Calculated properties

We ran r2SCAN+U on MnNi3Mg3O8 in R-3m and found that its net magnetic moment μ is 0.00 μ_B/atom.
We ran r2SCAN+U on FePO4·H2O in C2/c and found that its net magnetic moment μ is 0.00 μ_B/atom.
We ran DFT (r2SCAN) on FeMnB in Cmcm and found that its net magnetic moment μ is 1.55 μ_B/atom.
We ran DFT (r2SCAN) on V2IrGe in P21/m and found that its net magnetic moment μ is 0.00 μ_B/atom.
We ran DFT (r2SCAN) on Pt2NiV in I4/mmm and found that its net magnetic moment μ is 0.00 μ_B/atom.
When Y2Fe2C3 in C2/m is calculated with DFT (r2SCAN), the net magnetic moment μ is 0.00 μ_B/atom.
We ran DFT (r2SCAN) on GaZn2Ti3 in P4/mmm and found that its net magnetic moment μ is 0.00 μ_B/atom.
When MnGa2Cl8 in Pc is calculated with r2SCAN+U+rVV10, the net magnetic moment μ is 0.45 μ_B/atom.
We ran DFT (r2SCAN) on Al3ZrSc2 in Imma and found that its net magnetic moment μ is 0.14 μ_B/atom.
When UZnRbTe3 in P2_1/m is calculated with r2SCAN+rVV10, the net magnetic moment μ is 0.50 μ_B/atom.
We ran DFT (r2SCAN) on LaCo2Ni3 in Cmmm and found that its net magnetic moment μ is 0.73 μ_B/atom.
As measured, FeCr2O4 (phase not stated) has a saturation moment per atom of 0.12 μB (4.2 K, measured at 10 kOe). We ran r2SCAN+U on tetragonal spinel ferrous chromite and found that its net magnetic moment μ is 0.29 μ_B/atom.
We ran DFT (r2SCAN) on Rh6CoFe in P4/mmm and found that its net magnetic moment μ is 1.01 μ_B/atom.
We ran DFT (r2SCAN) on CuPtRuTi in Pmmm and found that its net magnetic moment μ is 0.12 μ_B/atom.
We ran DFT (r2SCAN) on Mg3Gd in Fm-3m and found that its net magnetic moment μ is 0.00 μ_B/atom.
We ran DFT (r2SCAN) on CoTaB in Pnma and found that its net magnetic moment μ is 0.14 μ_B/atom.
We ran DFT (r2SCAN) on Ag3Pd3RhO8 in P-1 and found that its net magnetic moment μ is 0.06 μ_B/atom.
When Rh6VGe in P4/mmm is calculated with DFT (r2SCAN), the net magnetic moment μ is 0.00 μ_B/atom.
When MnTlBrCl2 in P4/mmm is calculated with r2SCAN+U+rVV10, the net magnetic moment μ is 0.00 μ_B/atom.
We ran r2SCAN+U on Li2VC2O6 in P2_1/c and found that its net magnetic moment μ is 0.00 μ_B/atom.
When Ga4Mn2Hf3 in C2/m is calculated with DFT (r2SCAN), the net magnetic moment μ is 0.00 μ_B/atom.
We ran r2SCAN+U on AuFeSr2O6 in C2/m and found that its net magnetic moment μ is 0.00 μ_B/atom.
When MnBi2S4 in Fd-3m is calculated with r2SCAN+rVV10, the net magnetic moment μ is 0.00 μ_B/atom.
We ran DFT (r2SCAN) on Ta3V2W in Cmmm and found that its net magnetic moment μ is 0.00 μ_B/atom.
We ran r2SCAN+rVV10 on Ce2Si2IBr in P3m1 and found that its net magnetic moment μ is 0.00 μ_B/atom.
We ran DFT (r2SCAN) on Co9CeGe4 in I4/mcm and found that its net magnetic moment μ is 0.99 μ_B/atom.
We ran r2SCAN+U on VSn2TlF8 in P-1 and found that its net magnetic moment μ is 0.17 μ_B/atom.
We ran DFT (r2SCAN) on PuCuCaS3 in Cmcm and found that its net magnetic moment μ is 0.83 μ_B/atom.
When URb2I6 in P2_1/c is calculated with r2SCAN+U, the net magnetic moment μ is 0.00 μ_B/atom.
We ran DFT (r2SCAN) on BiAu2Sr5 in I4/mcm and found that its net magnetic moment μ is 0.05 μ_B/atom.
When AgCs3F5 in P4/mbm is calculated with DFT (r2SCAN), the net magnetic moment μ is 0.11 μ_B/atom.
Experiment gives Fe0.8Ni0.2 (alloy) a saturation moment per atom of 2.22 μB. When Fe4Ni in I4/m is calculated with DFT (r2SCAN), the net magnetic moment μ is 2.39 μ_B/atom.